First-principles data

With ωB97M-V/SMD//B3LYP-D4 with 12 explicit outer waters, we obtain for aqueous [Sc(H3SiO4)2(H2O)4]⁺ (octahedral, singlet, ligand bound by 2 O, protonated at O ×6; ligand, in any protonation state: silicate) an intrinsic atomic orbital charge summed over the explicit outer waters of 0.57 e.